DFT results

Q: What does r²SCAN give for a (10-2)-oriented surface of FeRh6Al3 (P2_1/m)?
A: The work function is 4.82 eV.